Computed values

Compound & Space group & Case & Theory & Remark & Result & observed \\
\hline
ordered ScSeBr$_{0.5}$Cl$_{0.5}$ & Pmm2 & - & a calculation of effective masses (r2SCAN on HSE06+D3's structure, without spin-orbit coupling) & - & mean hole mass 0.57 mₑ; density-of-states mass of the electrons 1.79 mₑ; electron mass in the lightest direction 1.23 mₑ; electron mass in the heaviest direction 1.69 mₑ; electrons' distance to the next band at their edge 0.05 eV; density-of-states mass of the holes 1.61 mₑ & - \\
defect chalcopyrite HgGa2S4 & I-4 & - & DFT-HSE06 & - & calculated least direct gap 2.66 eV & smallest direct gap 2.84 eV \\
HfAuAl & P6$_3$mc & element: Au & r2SCAN, harmonic & - & lowest optical phonon at Γ (negative if imaginary) by r2SCAN 84 cm⁻¹; highest phonon at Γ without the LO shift by r2SCAN 312 cm⁻¹; lowest phonon among the waves that double the cell (negative if imaginary) by r2SCAN 59 cm⁻¹; most imaginary phonon (negative, or 0 if there is none) by r2SCAN 0 cm⁻¹; top of the phonon spectrum by r2SCAN 332 cm⁻¹; mean phonon frequency by r2SCAN 168 cm⁻¹ & - \\
BiTa$_2$S$_4$ & R$\bar{3}$m & - & DFT-PBEsol & - & density 8.29 g/cm³; states at Fermi level 0.44 per eV per atom & - \\
BiNbO4 & C2/c & - & DFT-HSE06 & - & static permittivity 76 & BiNbO4 (phase not stated): static permittivity 41.5 (ceramic, at 4.8 GHz) \\
Rb$_4$AgPbBi$_2$ & Pma2 & - & r2SCAN+rVV10 & - & net moment 0.0 μB per atom & - \\
Al$_2$SeS$_2$ & I4$_1$md & - & HSE06+D3 & - & calculated band gap 3.8 eV & - \\
SrGaGeH & P3m1 & - & r2SCAN with independent particles and r2SCAN's gap, where absorption reaches 1 per μm & by direct transitions alone, 0.18 eV above the indirect gap & photon energy at which absorption reaches 1 per μm 1.04 eV & - \\